r2SCAN+rVV10 run on Hf5Te4(100) deposited on Ca2SiO4(010) finished: shortest distance across = 2.12 Å, interface dipole = 1.71 eV